Simulation summary

r2SCAN predicts that an In atom (bonded to 5 O at 2.09 to 2.30 Å) in amorphous phase of In-Ga-Zn-O with 10:1:1 cation stoichiometry (defect-free, melt-quenched sample 6) (remark: such values missed their lab check, which had only other elements; a learned potential made the glass) has a quadrupole coupling constant C_Q of ¹¹⁵In of -251 MHz and an EFG tensor asymmetry of 0.34.

harmonic transition-state theory on RPBE//rev-vdW-DF2 predicts that the reaction Ru(C2H5)Cp(CO)2* + O* → Ru(C2H5)(CO)2* + cyclo[CH(O)CHCHCHCH]* on Ru(10-15) precovered with 5.9 O per nm² (A = 1.69 nm²) (remark: the layer rearranges into a higher form than its reference, and a lower one may exist; the barrier may be far too high, as the path may not begin at the reactant's lowest pose; the search may have missed a lower arrangement of the layer; a lower path, on which other bonds change too, may exist; the barrier may be too low, as DFT didn't follow the whole path; a lower path may have been missed; DFT didn't follow the whole path; may be too fast, as any rise to the separated fragments isn't counted) has a log10(kf/s⁻¹) at 200 °C, per site at unit coverages of -9.2, a log10(kf/s⁻¹) at 300 °C, per site at unit coverages of -5.3 and a log10(kf/s⁻¹) at 400 °C, per site at unit coverages of -2.5.

rev-vdW-DF2//r²SCAN+rVV10 gives the reaction O(surface) + F2(g) → 2 F(surface) + 1/2 O2(g) on initially bare (110) surface of rutile GeO2 after exchanging 2.8 oxygen atoms per square nanometer for 2 fluorine atoms apiece (cell area 1.07 nm²) (remark: not checked against measurements; sensitive to the slab's thickness) an integral reaction energy at this coverage, averaged from zero coverage of -4.26 eV.

r²SCAN+rVV10//rev-vdW-DF2 predicts that the reaction Ir(cod)(Cp)* + O* → Ir(cod)* + cyclo[CH(O)CHCHCHCH]* on Ir(100) (cod: 1,5-cyclooctadiene) (remark: this method puts whole depositions too far uphill) has a ΔEr (each adsorbed species calculated separately) of -3.45 eV.

harmonic transition-state theory on rev-vdW-DF2 gives CHCHCHC* + O* → CCHCHC* + OH* on Rh(100) (remark: this method missed its lab check on barriers) a log10(kf/s⁻¹) at 200 °C, per site at unit coverages of 4.7, a log10(kf/s⁻¹) at 300 °C, per site at unit coverages of 6.1, a log10(kf/s⁻¹) at 400 °C, per site at unit coverages of 7.1 and a log10 of the backward rate constant in site⁻¹ s⁻¹ at 300 °C and unit coverages of 2.4.

r²SCAN+rVV10 predicts that a single Co adatom on the Ta(110) surface whose outermost layer is one-quarter Mg (remark: this method missed its lab check on metal adatoms; functionals disagree on its spin; the added element's arrangement is assumed) has an E_ads (vs. isolated atom, negative = bound) of -4.595 eV.

r²SCAN on HSE06 geometries predicts that a calcium–calcium defect pair (Ca_Ga–Ca_Ga) in alpha-gallium nitride (charge -1, spin 1/2, about Cs symmetry, nucleus: Ga with 4 N at 1.93 to 1.95 Å, 4.66 Å from the atom with the most spin, mean of 2 alike) (remark: the isotropic part lacks core polarization; in a test radical the isotropic part was over 25% off the all-electron value) has an isotropic hyperfine parameter a(⁶⁹Ga) of -5.74 MHz and a b(⁶⁹Ga) (axial hf term, A∥ = a + 2b) of 2.41 MHz.

rev-vdW-DF2 gives the HF* → F* + H* step on Si-terminated NbSi2(10-12) carrying a preadsorbed fluorine density of 16.3 per nm² (A = 1.53 nm²) (remark: the layer has a lower arrangement that the search missed; the barrier may be too high, as the path starts above the reactants' lowest state; the surface itself rearranges; the layer rearranges into a higher form than its reference, and a lower one may exist; may include a further rebuilding of the surface) a transition-state F–H bond length for the bond being broken of 1.17 Å, an abs(ν_imag) at the TS, rigid slab of 900 cm^-1, a net adsorbate charge at the transition state from Bader analysis of -0.39 e and a zero-point energy contribution to the forward activation barrier of -0.14 eV.

r²SCAN+rVV10 predicts that the etch step (*Ge)(*GeH)2Ge• + XeF2(g) → (*Ge)(*GeH)2GeF + XeF(g) (the dangling bond taking F from XeF2) on Ge(110), with one H on each top Ge atom (1.36 nm² cell) (remark: this method missed its lab check on barriers; no saddle was found; other bonds change too; semilocal DFT tends to lower or remove radicals' barriers; the barrier from the intact adsorbed state is unknown) has a ΔE_overall (maximum of later-state minus earlier-state energy, incl. desorption) of 2.35 eV.

r2SCAN predicts that a Ga atom (bonded to 5 O; 3.71 Å from the defect) at an O vacancy (charge +2; the missing O was bonded to 2 Ga and 1 Zn; nearest metals Zn at 2.1 Å, Ga at 2.1 Å, Ga at 2.5 Å, Ga at 3.1 Å and Ga at 3.7 Å) in amorphous oxide of Ga and Zn in the atomic ratio 1:1 (remark: not checked against measurements; a learned potential made the glass; includes a lasting rearrangement of the glass; without the cell's charged background, about 0.2 eV higher per unit of positive charge; with the core hole its sign may differ) has a Ga 1s binding energy shift without final-state effects, relative to the Ga average in the defect-free film of -0.11 eV and an initial-state ΔBE(Ga 1s) vs. the same atom without the defect of -0.13 eV.

PBEsol ΔSCF on HSE06 geometries gives an O atom (bonded to 3 Al at 1.73 to 1.82 Å; 3.3 Å from the defect's centre; 4.1 Å into the amorphous Al2O3 from the interface) at an O vacancy with 2 N in place of 2 O beside it (charge +5; spin moment 1 μB; 0.9 Å into the amorphous Al2O3 from the interface) in a stack of amorphous Al2O3/amorphous InGaZn4O7 heterostructure (remark: atoms' shifts narrowly missed their lab check; one small model of the interface; includes a wider rearrangement of the stack; atoms move off their sites) an initial-state contribution to the O 1s core-level shift relative to the same atom without the defect of 2.33 eV and a final-state contribution to the O 1s core-level shift relative to the same atom without the defect of 0.05 eV.

PBEsol gives diffusion of the interstitial O along the coincidence interface of Si-terminated NiSi2(111) with Si-terminated 3C-SiC(111) (coincidence-site match of 9:13 surface cells, θ = 13.9°, SiC strain 2.9%, 2.9%) (remark: the same calculation in r2SCAN missed its lab check; an idealized interface) an Em along [-101] of 1.68 eV, an Em along [1-21] of 1.68 eV, an excess migration barrier over bulk for the easiest direction of 0.93 eV and a migration barrier in the easiest direction minus the bulk's, plus the segregation energy of -1.10 eV.

G0W0@ωB97X-D3(BJ)//ωB97X-D3(BJ) predicts that gaseous Si(NHMe) (name: (methylamido)silicon) (remark: not checked against measurements) has an ionisation energy of occupied level 1, counted from the highest, degenerate levels grouped of 6.9 eV, an ionisation energy of occupied level 2, counted from the highest, degenerate levels grouped of 10.2 eV, an ionisation energy of occupied level 3, counted from the highest, degenerate levels grouped of 10.3 eV, an ionisation energy of occupied level 4, counted from the highest, degenerate levels grouped of 11.0 eV, an ionisation energy of occupied level 5, counted from the highest, degenerate levels grouped of 14.0 eV and an ionisation energy of occupied level 6, counted from the highest, degenerate levels grouped of 15.4 eV.

r²SCAN on HSE06 geometries gives a magnesium–hafnium defect pair (Mg_Ga–Hf_Ga) in beta-gallium oxide (C2/m, monoclinic) (charge +1, spin 1/2, on the Ga site with 6 O at a mean 2.00 Å and the Ga site with 6 O at a mean 2.00 Å, about C1 symmetry, nucleus: Mg with 6 O at 1.98 to 2.12 Å, part of the defect, 2.12 Å from the atom with the most spin) (remark: the isotropic part lacks core polarization) an isotropic HFCC of magnesium-25 of 2.12 MHz and an anisotropic ²⁵Mg hyperfine coupling constant b (A∥ = a + 2b) of -0.20 MHz.

RPBE gives diffusion of the pair of substitutional Mo and a vacancy on Ni sites in bulk MnP-type NiSi (remark: not checked against measurements) a migration energy (Em) of 1.90 eV.

r2SCAN gives substitutional N on an O site near the amorphous Al2O3/amorphous InGaZnO4 interface (1.8 Å into the amorphous InGaZnO4 from interface 2, at a site bonded to 2 In + 2 Zn, Fermi level at the VBM of amorphous InGaZnO4, against N2 molecules and O2 molecules) (remark: one site in one model; includes a wider rearrangement of the stack; not converged with the cell's size; an unsure charge correction; not checked against measurements) a defect formation energy E_f for q = +5 of -1.43 eV, a defect formation energy E_f for q = +4 of -0.33 eV and a defect formation energy E_f for q = +3 of 1.43 eV.